| Formula | Case | Functional | Remark | Isotropic ⁶⁹Ga hyperfine coupling a [MHz] | Axial ⁶⁹Ga hyperfine coupling b (A∥ = a + 2b) [MHz] |
|---|---|---|---|---|---|
| β-gallium oxide | Ca_Ga–N_O pair, charge +3, spin 1/2, on the O site with 3 Ga at a mean 1.91 Å and the Ga site with 6 O at a mean 2.00 Å, about C1 symmetry, nucleus: Ga with 3 O at 1.78 to 1.79 Å and 1 N at 2.24 Å, 2.24 Å from the atom with the most spin | DFT-HSE06 | the isotropic part lacks core polarization | -26.5 | 3.20 |